Calculations on the product complex of the gas-phase ligand exchange WCl5 + AlH3 → WHCl4 + AlH2Cl (doublet) with ωB97X-V yield a length of the additional W-Al bond between the two reactants of 2.99 Å, a Mayer bond order (MBO) of the additional W–Al bond linking the reactants of 0.25, a length of the additional W-H bond between the two reactants of 1.77 Å, a Mayer bond order (MBO) of the additional W–H bond linking the reactants of 0.60, a length of the additional Cl-Al bond between the two reactants of 2.22 Å and a Mayer bond order (MBO) of the additional Cl–Al bond linking the reactants of 0.80.